Q: What does r2SCAN+rVV10 give for the etch step (*O)2Si(CH3)2 + HF(g) → (*O)2SiF(CH3) + CH4(g) (HF replacing CH3) on non-crystalline SiO2 carrying 4.1 Si-CH3 moieties per nm² (Si site with initial bond lengths Si-O 1.64, 1.65 Å and Si-C 1.84, 1.85 Å, breaking the 1.84 Å bond, 1.45 nm² cell) (remark: not checked against measurements; one patch of a glass that a learned potential made; one site of one small amorphous model)?
A: The energy of adsorption before reaction (negative = favourable) is -0.42 eV.

Task: estimate the HSE06-D3(BJ)//r2SCAN+rVV10 with a ωB97M-V cluster correction result for the etch step H2O2(g) → H2O (near the surface, with no covalent bond to it) + O (on the site's own Si and its neighbour Si), with the surface's Si-Si parted (the first reaction of H2O2 near the Si-O back bond of (*O)(*Si)(*SiH)SiH; O inserted in one of its back bonds) on hydrogen-passivated Si(100)-2×1 surface with one hydrogen atom on each dimer atom (1.18 nm² surface cell) (remark: not checked against measurements).
Answer: energy of adsorption before reaction (negative = favourable) -0.34 eV and ΔE (separated reactants → product) -5.92 eV

Q: What does r2SCAN+rVV10 give for the reaction Sb(CH3)3(g) → Sb(CH3)2* + CH3* (dissociative adsorption) at two bonded surface atoms (bare Ge and bare Ge) on otherwise H-covered Ge(110) (1.36 nm² cell) (remark: not checked against measurements)?
A: The ΔE_ads before reaction (negative if bound) is -1.21 eV and the reaction energy ΔE, separated reactants → product is -2.18 eV.

Q: What does RPBE//r2SCAN+rVV10 give for the reaction NH2(g) + H* → NH3(g) (abstraction by a radical) at a surface N adatom on H-covered AlN(0001)-2×2 with N adatoms (1.00 nm² cell) (remark: not checked against measurements; the surface has already gained unpaired spins)?
A: The ΔE_ads before reaction (negative if bound) is -1.50 eV.

Q: What does RPBE//r2SCAN+rVV10 give for the reaction O-ZnEt* + H2O → O-Zn(OH)* + C2H6 (co-reactant's ligand exchange; following O-H* + ZnEt2 → O-ZnEt* + C2H6; the grafted Zn is bonded to one O and one OH of the surface) on bixbyite In2O3(111) with a bridging hydroxyl coverage of 3.4 OH/nm² (1.78 nm² surface cell) (remark: not checked against measurements)?
A: The ΔE_ads before reaction (negative if bound) is -0.47 eV, the reaction energy from separated reactants to separated products is 0.01 eV, the energy of reaction from isolated reactants to isolated products, at the best site identified is -0.65 eV, the reaction energy excluding product desorption (separated reactants to adsorbed products) is 0.08 eV and the desorption energy of the gas-phase product is -0.07 eV.

Task: estimate the ωB97M-V//r2SCAN+rVV10 result for the reaction N-MoF5* + NH3 → N-MoF4(NH2)* + HF (co-reactant's ligand exchange; following N-H* + MoF6 → N-MoF5* + HF; the grafted Mo is bonded to one N of the surface; one surface proton has also moved) on β-Si3N4(0001) bearing 6.0 NH2 groups and 6.0 NH groups per nm² (1.50 nm² surface cell) (remark: not checked against measurements).
Answer: ΔE_ads before reaction (negative if bound) -0.56 eV, reaction energy from separated reactants to separated products 0.55 eV, energy of reaction from isolated reactants to isolated products, at the best site identified 0.41 eV, reaction energy excluding product desorption (separated reactants to adsorbed products) 0.05 eV and desorption energy of the gas-phase product 0.50 eV

Q: What does RPBE//r2SCAN+rVV10 give for the etch step CHF3(g) → CHF (on 1 O) + 2 F (each on 1 Ir) (CHF3 breaking its C-F bond) on bare IrO2(110) (1.20 nm² cell) (remark: not checked against measurements)?
A: The adsorption energy of the reactant in the initial state, negative when bound is 0.20 eV.

Q: What does RPBE//r2SCAN+rVV10 give for the reaction BCl3(g) + H* → BCl2* + HCl(g) (exchange with a surface group; the two bonds swap partners) at a surface Ge atom next to Si on Si(001)-2x1:H (2.36 nm² surface cell) (remark: not checked against measurements)?
A: The ΔE_ads before reaction (negative if bound) is 0.21 eV, the reaction energy from separated reactants to separated products is 0.78 eV, the reaction energy excluding product desorption (separated reactants to adsorbed products) is 0.93 eV and the desorption energy of the gas-phase product is -0.16 eV.

Q: What does r2SCAN+rVV10 give for the ligand transfer O* + TiF4 → O-TiF3* + F*, which hands F to a top Hf atom (originally bonded to 5 O) on bare amorphous HfO2 (1.19 nm² cell) (remark: not checked against measurements; a ligand has nearly transferred in the adsorbed state; one patch of a glass that a learned potential made)?
A: The adsorption energy of the reactant in the initial state, negative when bound is -3.30 eV.

Q: What does r2SCAN+rVV10 give for the reaction O-H* + TiCl4 → O-TiCl3* + HCl (first ligand exchange) on hydroxylated α-Al2O3(0001), with 15.3 bridging OH per nm² (1.37 nm² cell) (remark: not checked against measurements)?
A: The ΔE_ads before reaction (negative if bound) is -1.00 eV, the reaction energy from separated reactants to separated products is -0.28 eV, the energy of reaction from isolated reactants to isolated products, at the best site identified is -1.33 eV, the reaction energy excluding product desorption (separated reactants to adsorbed products) is -0.85 eV and the desorption energy of the gas-phase product is 0.57 eV.